Task: estimate the MACE-MPA-0 (machine-learned potential) result for orthorhombic CHf3N3Nb (Amm2) (remark: without LO-TO splitting).
Answer: maximum zone-center phonon frequency (no LO-TO splitting) 540 cm^-1

Task: estimate the DFT (PBEsol) result for tetragonal Cs2Se4TlV (I-42m) (-2.25% [110] uniaxial strain) (remark: without LO-TO splitting).
Answer: maximum zone-center phonon frequency (no LO-TO splitting) 381 cm^-1

Task: estimate the PET-OMat-S (machine-learned potential) result for tetragonal CaIr2Ti2 (I4/mmm) (remark: without LO-TO splitting).
Answer: maximum zone-center phonon frequency (no LO-TO splitting) 290 cm^-1

Task: estimate the DFT (PBEsol) result for BeMgCd2Te4 (P-42m) (-0.8% biaxial strain in the (001) plane) (remark: without LO-TO splitting).
Answer: maximum zone-center phonon frequency (no LO-TO splitting) 412 cm^-1

Q: What does HISS+SOC give for rhombohedral Ge3N8Si3 (R-3m) (remark: without LO-TO splitting)?
A: The maximum zone-center phonon frequency (no LO-TO splitting) is 993 cm^-1.

Q: What does Stillinger-Weber (force field) give for triclinic Cd4SSe2Te3Zn2 (P1) ((100) plane strained biaxially by +2%, remaining dimensions unchanged) (remark: without LO-TO splitting)?
A: The maximum zone-center phonon frequency (no LO-TO splitting) is 382 cm^-1.

Q: What does PET-MAD-S 1.6+D3(BJ) (machine-learned potential) give for MgCd3S2Te2 (Cm) (remark: without LO-TO splitting)?
A: The maximum zone-center phonon frequency (no LO-TO splitting) is 342 cm^-1.

Task: estimate the rVV10 result for InSiTe2S (C2) (at 2 GPa) (remark: without LO-TO splitting).
Answer: maximum zone-center phonon frequency (no LO-TO splitting) 507 cm^-1

Task: estimate the r2SCAN meta-GGA result for tetragonal AlAs5Ga2In2 (I-4m2) ((001) plane strained biaxially by +1.6%, remaining dimensions unchanged) (remark: without LO-TO splitting).
Answer: maximum zone-center phonon frequency (no LO-TO splitting) 353 cm^-1

Task: estimate the HSE06 hybrid DFT result for orthorhombic CuI2Li4N (Immm) (remark: without LO-TO splitting).
Answer: maximum zone-center phonon frequency (no LO-TO splitting) 614 cm^-1

Q: What does SG4 give for monoclinic Ge5SiW3 (C2) (remark: without LO-TO splitting)?
A: The maximum zone-center phonon frequency (no LO-TO splitting) is 356 cm^-1.

Task: estimate the optB86b-vdW result for hexagonal LaSiZn (P63/mmc) (remark: without LO-TO splitting).
Answer: maximum zone-center phonon frequency (no LO-TO splitting) 325 cm^-1

Task: estimate the HSE12s result for Mn2N (P63/mmc) (remark: without LO-TO splitting).
Answer: maximum zone-center phonon frequency (no LO-TO splitting) 657 cm^-1

Q: What does DFT (PBEsol) give for trigonal GeSn2 (P3m1) (remark: without LO-TO splitting)?
A: The maximum zone-center phonon frequency (no LO-TO splitting) is 219 cm^-1.

Task: estimate the MACE-MPA-0 (machine-learned potential) result for GaSnSb (P-3m1) (-1.5% uniaxial strain along [1-100]) (remark: without LO-TO splitting).
Answer: maximum zone-center phonon frequency (no LO-TO splitting) 205 cm^-1

Q: What does HSE06 hybrid DFT give for VNbC (R3m) (remark: without LO-TO splitting)?
A: The maximum zone-center phonon frequency (no LO-TO splitting) is 677 cm^-1.

Task: estimate the r2SCAN meta-GGA result for trigonal Ca3O8Zn5 (P3m1) (remark: without LO-TO splitting).
Answer: maximum zone-center phonon frequency (no LO-TO splitting) 619 cm^-1

Q: What does HSE06 hybrid DFT give for cubic Au2HfMg (Fm-3m) (cell parameters taken from MgHfPd2) (remark: without LO-TO splitting)?
A: The maximum zone-center phonon frequency (no LO-TO splitting) is 275 cm^-1.

Q: What does HSE06 hybrid DFT give for Pd3FeZn2 (P4/mmm) (remark: doubtful: the run may have ended in a false, metastable or unconverged electronic or spin state; without LO-TO splitting)?
A: The maximum zone-center phonon frequency (no LO-TO splitting) is 220 cm^-1.

Task: estimate the HSE06 hybrid DFT result for rhombohedral Ni2YZn (R-3m) (remark: without LO-TO splitting).
Answer: maximum zone-center phonon frequency (no LO-TO splitting) 249 cm^-1

Task: estimate the DFT (PBEsol) result for orthorhombic Fe2Ga3Mn (Cmmm) (remark: without LO-TO splitting).
Answer: maximum zone-center phonon frequency (no LO-TO splitting) 312 cm^-1

Task: estimate the HSE06+D3(BJ) result for orthorhombic GaInS2Se (Cmc21) (remark: without LO-TO splitting).
Answer: maximum zone-center phonon frequency (no LO-TO splitting) 401 cm^-1

Q: What does DFT (PBEsol) give for tetragonal BaBiFSr (P4/nmm) (remark: without LO-TO splitting)?
A: The maximum zone-center phonon frequency (no LO-TO splitting) is 199 cm^-1.

Task: estimate the DFT (PBEsol) result for monoclinic Cu2Na2Te4Ti (C2/m) (remark: without LO-TO splitting).
Answer: maximum zone-center phonon frequency (no LO-TO splitting) 234 cm^-1